DFT results

Calculations on Sr2LaFe2RuO9 (space group P-3m1) with SOGGA yield a cell volume per atom of 11.4 Å3/atom.
Calculations on In2Au4SbBi (space group Fmmm) with WC (remark: doubtful) yield a mean density of states in a window of roughly ±0.2 eV centred on E_F of 0.453 states/eV per atom.